DFT results

Within r²SCAN+U, monoclinic VSnO2 in C2/m, No. 12 is found to have a pressure shift rate of the highest-frequency vibrational mode of 4.3 cm-1/GPa, a γi of the highest-frequency mode of 1.03, a lowest Grüneisen parameter among modes from 50 cm-1 upward of -2.1 and a K of 137 GPa. tetragonal WZn3N4 in I-42m, No. 121 was studied in DFT (r2SCAN), where its pressure shift rate of the highest-frequency vibrational mode equals 3.3 cm-1/GPa, its γi of the highest-frequency mode equals 0.60, its lowest Grüneisen parameter among modes from 50 cm-1 upward equals 0.1 and its K equals 163 GPa.